bismuth-doped SiGe (F-43m) with a dopant concentration of 2.2×10²⁰ atoms/cm³ (0.926% of the silicon replaced), ordered alloy, periodic dopants in charge state q = 0, undoped lattice parameters from r2SCAN, w/o SOC
functional: TASK on r²SCAN geometries
remark: not checked against measurements
ratio of doped to pristine band group velocity at the Fermi level, with supercell folding corrected for: 1
spectral weight retained by the unfolded band at E_F: 83 %
proportion of the band's wavefunction weight on Bi sites at E = E_F: 1.2 %
projected weight of the undoped band on the atom to be replaced, at the Fermi surface: 0.4 %